Calculated properties

Compound; Space group; System; Method; Remark; Result
F-terminated m-HfO₂(1̄11) (18.3 F nm⁻²); -; "reaction Hf* + 4 F* + 2 Sn(acac)2(g) → Hf vacancy + HfF2(acac)2(g) + 2 SnF(acac)(g) at a top Hf atom (originally bonded to 6 F; already out on the surface, 6.3 Å from its lattice site), restructured surface, 1.31 nm² supercell"; r²SCAN+rVV10; "this method missed its lab check on which materials etch; the surface has many rebuilt forms, and lower ones may exist; the surface is metastable, as it has a lower form"; overall reaction energy per atom removed 1.56 eV
Si(111), with one OH on each top Si atom; -; ordered monolayer of the silanetriol C12H28O3Si (O-H* + R-Si(OH)3 → O-Si(OH)2R* + H2O, R = dodecyl), 3.91 molecules per nm², 2 per cell; rev-vdW-DF2; "this kind of calculation missed its lab check; such tilts were far too large; the silanes aren't cross-linked"; mean polar angle of the tail axes w.r.t. the surface normal 47.5 deg
ferroelectric t-BaTiO₃(001) (P4mm) between (001)-oriented platinum plates with no voltage across them; -; 17 cation planes thick, ending in BaO, fcc Pt strained to fit the film, abrupt single-domain model, with Pb in place of all the outermost cations at its top interface, polarized toward the top interface, at the interface that the polarization points toward; r²SCAN+rVV10; not checked against measurements; "distance along the interface normal from the film's last cations to the 1st electrode layer 2.58 Å; rumpling of the electrode's first atomic plane 0.18 Å; areal Bader charge density of the nearer half of the electrode -0.93 e/nm²; average net Bader charge of the outermost O in the film -1.14 e; greatest out-of-plane protrusion of the film's O atoms past its interfacial cation layer 0.04 Å"
β-gallium oxide; C2/m; Ca_Ga–Fe_Ga pair, charge +1, spin 3/2, on the Ga site with 6 O at a mean 2.00 Å and the Ga site with 6 O at a mean 2.00 Å, about C1 symmetry, nucleus: O with 1 Fe at 1.87 Å and 2 Ga at 1.89 to 1.93 Å, 1.87 Å from the atom with the most spin; HSE; the ground state is unsure; "Fermi contact hyperfine coupling a_iso of ¹⁷O -6.53 MHz; ¹⁷O dipolar hyperfine coupling T (A∥ = a_iso + 2T) -4.36 MHz; ¹⁷O C_Q 7.46 MHz; η 0.83; atomic spin population (Voronoi partitioning) 0.031 electrons; N_s↑ − N_s↓ in the atom's PAW sphere 0.002 electrons"
homogeneous gas reaction in which RuOF₄ and AlH(CH₃)₂ swap ligands to yield RuH(O)F₃ and Al(CH₃)₂F; -; -; CCSD(T)//ωB97X-D3(BJ); "not checked against measurements; a far lower saddle may exist; its basis overbinds saddles with such heavy atoms, so the barrier is probably too low"; enthalpy of activation at 298 K (singlet pathway, from separated reactants) -41.2 kJ/mol
single adsorbed nickel atom on (110)-oriented tungsten strained 3% in biaxial tension; -; -; r²SCAN+rVV10; -; "closest W separation at the diffusion saddle point (lowest-barrier hop) 2.34 Å; height above the topmost atom of the clean surface at the saddle point of the lowest-barrier hop 1.81 Å; Bader partial charge at the lowest-barrier hop's transition state -0.36 e; Hirshfeld spin moment (absolute value) of the diffusing adatom at the top of the lowest hopping barrier 0.00 μ_B"
parallel-plate capacitor of wurtzite-type Al₀.₆₇Sc₀.₃₃N(0001) with both W(110) plates grounded; -; 8 cation planes thick, ordered alloy with zigzag chains of the rarer cation, bcc W strained to fit the film, abrupt single-domain model, with 1/3 N added for each outermost cation at its top interface, at the top electrode; r²SCAN+rVV10; "this method missed its lab check; includes any change in the interface's bonding"; "electron barrier change ΔΦ_n upon polarization switching (away from the electrode minus toward it) -0.37 eV; effective screening length -0.015 Å"
3C-SiC; F-43m; Au on Si's site, in its lowest form at each charge; HSE; "the spin is unsure; not checked against measurements"; "(−/0) CTL above the VBM 1.67 eV; ∂(ε(0/-1) − E_VBM)/∂P 4 meV/GPa; d(E_C − E_T)/dp, 0/-1 level -6 meV/GPa"
HCOOH* → HCOO* + H* on Ru(0001) precovered with 4.9 C₂H₅/nm²; -; supercell area of 1.02 nm²; harmonic transition-state theory on rev-vdW-DF2; "this method missed its lab check on clean surfaces' barriers; the layer has a lower arrangement that the search missed; the search may have missed a lower arrangement of the layer; any barrier to entering the layer is left out"; log₁₀ of the reaction probability per gas-surface collision at 300 °C, without blocking by the layer -0.1
an intermediate of the gas-phase oxidative addition CuI + CH4 → CuH(CH3)I; -; singlet, with both the old and the new bonds; ωB97X-D3(BJ); -; "ΔS(298 K, 1 bar) relative to separated reactants -111.5 J/(mol K); r(Cu–H) for the extra bond linking the two reactants 1.91 Å; Mayer bond order of the extra copper–hydrogen bond connecting the two reactant fragments 0.15; Hirshfeld group charge Q of the atoms originating from the first reactant -0.11 e"
m-hafnium oxide; -; N_O–V_O pair, O sites with 4 Hf ligands, mean bond length 2.20 Å, and 3 Hf ligands, mean bond length 2.08 Å, net spin moment 1 μB when the charge is 0 and 0 μB when it is -1, metastable geometry at charge -1; r²SCAN; -; "mass-weighted displacement ΔQ between charge states 0 and -1 3.19 amu^½ Å; maximum atomic displacement between charge states 0 and -1 0.15 Å"
amorphous oxide of In and Zn in the atomic ratio 1:2; -; "Zn atom (bonded to 4 O; 3.17 Å from the defect) at an O vacancy with one H 2.9 Å away (charge -1; as H on metal; the missing O was bonded to 4 Zn; the metals nearest to the vacant site are Zn at 1.5 Å, Zn at 1.6 Å, Zn at 1.8 Å, Zn at 2.3 Å and Zn at 3.2 Å)"; r²SCAN; "such values missed their lab check; a learned potential made the glass; it may ionize in a larger cell; metals trap two of the electrons, and in HSE06 such forms are almost never as stable as charge +1"; "⁶⁷Zn NQCC (C_Q) 15.5 MHz; quadrupole asymmetry parameter η 0.61"
ferroelectric lithium tantalate; -; Agᵢ; r²SCAN with HSE06 band edges; "a lower state may be missing; a charge may not be stable; the guest may have taken a host atom's site; such peaks were too low in GaN"; E_em (radiative e⁻ capture, initial charge +2) 2.42 eV
rhodium aluminide; Pm3̄m; pure shear stress on the (110) plane in the [11̄1] direction; r²SCAN; -; "E_strain at shear strain γ = 21% 128.1 meV/atom; E_strain at shear strain γ = 24.5% 166.5 meV/atom; E_strain at shear strain γ = 28% 207.2 meV/atom; E_strain at shear strain γ = 31.5% 248.4 meV/atom"
amorphous oxide of In and Zn in the atomic ratio 2:1; -; "O atom (bonded to 3 In and 1 Zn; 3.76 Å from the defect) at interstitial H (charge +1; as a hydroxyl; nearest metals Zn at 2.5 Å, In at 2.6 Å, In at 2.6 Å, Zn at 2.7 Å and In at 2.8 Å)"; r²SCAN; "not checked against measurements; a learned potential made the glass; without the cell's charged background, about 0.2 eV higher per unit of positive charge; with the core hole its sign may differ"; "initial-state O 1s core-level binding energy shift relative to the O average in the defect-free film 0.60 eV; ΔE_B(O 1s, initial state) with respect to the same site in the defect-free cell 0.23 eV"
gallium nitride; -; B_Ga–Fe_Ga pair, spin state with total moment 4 μB for defect charge +1 and 5 μB for defect charge 0; HISS; may be a broken-symmetry spin state; "mass-weighted displacement ΔQ between charge states +1 and 0 4.14 amu^½ Å; maximum atomic displacement between charge states +1 and 0 0.59 Å"
amorphous InGaZnO₄ with a low mass density of 5.24 g cm⁻³; -; "metal with the most spin at an O vacancy holding one H (charge 0; with one electron trapped on metals)"; LAK on r²SCAN geometries; "not checked against measurements; a learned potential made the glass; the isotropic part lacks core polarization; such forms are almost never the stable ones; some sites may ionize in a larger cell; some sites aren't minima in HSE06; some sites have a separate and much higher structure than the next lower charge's"; "A_iso(⁶⁹Ga), averaged over 12 sites where that is Ga 1876 MHz; lowest isotropic ⁶⁹Ga hyperfine coupling constant among 12 sites where that is Ga 851 MHz; maximum isotropic hyperfine coupling constant of ⁶⁹Ga over 12 sites where that is Ga 4316 MHz; 1σ of the isotropic ⁶⁹Ga HFC over 12 sites where that metal is Ga 1080 MHz"
Si₀.₅Ge₀.₅(100)-p(2×2) (clean, asymmetric-dimer model); -; "surface Ge atom (bonded to 2 Si and Ge, and to Ti of the adsorbate; 0.3 Å below the adsorbate-free surface's top heavy atom; one of 2 alike) beside reacted TiCl4 (split into Cl3Ti (on Ge and Si) and Cl (on Si)), coverage 0.82 × 10¹⁴ cm⁻²"; r²SCAN on r²SCAN+rVV10 geometries; "one random arrangement of the alloy; other products may be lower"; "ground-state Bader charge of Ge -0.33 e; Bader charge of Ge with the core hole (hole charge included) -0.73 e; range (max − min) of Ge 3d5/2 shifts over like atoms in the initial-state approximation 0.06 eV"
C diffusion along the coincidence interface of Cu(111) with two sheets of graphene; -; lattice-matched at 12:13 surface cells with a 16.1° twist, mismatch strain of -1.5% and -1.5% taken up by graphene; RPBE+D4; "the same calculation in r2SCAN missed its lab check; an idealized interface; its electronic state is unsure; its dispersion energy is unsure"; "carbon interstitial migration energy in the [1̄01] direction 0.33 eV; carbon interstitial migration energy in the [12̄1] direction 0.33 eV"
tungsten carbide; P6̄m2; WC-type, (112̄2)[1̄1̄23] shear, other stress components relaxed; r²SCAN; -; "strain along the plane normal under 1.4% shear -0.1 %; strain along the plane normal under 3.5% shear -0.2 %; strain along the plane normal under 7% shear -0.2 %; strain along the plane normal under 10.5% shear -0.1 %; strain along the plane normal under 14% shear 0.3 %; strain along the plane normal under 17.5% shear 1.0 %"
gold; Fm3̄m; one fluorine atom captured by a single vacancy, F neighboring 12 Au, incl. vacancy formation, μ_F from F₂(g); r²SCAN; not checked against measurements; dissolution energy neglecting zero-point vibrations -1.13 eV
reaction MoH2Cp2* → MoHCp2* + H* on Mo(110) precovered with 11.4 O per nm²; -; supercell area of 1.75 nm²; optB88-vdW//rev-vdW-DF2; "the same calculation in rev-vdW-DF2 missed its lab check on clean surfaces' barriers; an adsorbate's ring lies on the surface, and has nearly left its metal; the layer has a lower arrangement that the search missed; the barrier may be far too high, as the path may not begin at the reactant's lowest pose; the layer rearranges into a higher form than its reference, and a lower one may exist; only an estimate, as no saddle converged"; E_TS − E_IS, with the adsorbed reactant as initial state 0.84 eV
amorphous In-Ga-Zn oxide (In:Ga:Zn = 10:1:1); -; "In atom (neighbours O at 2.12, 2.14, 2.15, 2.18, 2.30 and 2.33 Å; nearest metal Zn at 2.93 Å; 3.96 Å from the defect) at an O vacancy (charge +2; the missing O was bonded to 4 In; nearest metals In at 2.1 Å, In at 2.2 Å, In at 2.5 Å, In at 2.7 Å and In at 3.0 Å)"; HSE06 on r²SCAN geometries; "such values missed their lab check, which had only other elements; a learned potential made the glass; includes a lasting rearrangement of the glass; the sign means little, as η is near 1"; "C_Q(¹¹⁵In) -68 MHz; quadrupole asymmetry parameter η 0.96"
(001) SnF₄; -; reaction Sn* + 4 F* + 3 SiH4(g) → Sn vacancy + SnH3F(g) + 3 SiH3F(g) at a top Sn atom (originally bonded to 6 F), 1.65 nm² supercell; r²SCAN+rVV10; this method missed its lab check on which materials etch; overall reaction energy per atom removed 2.19 eV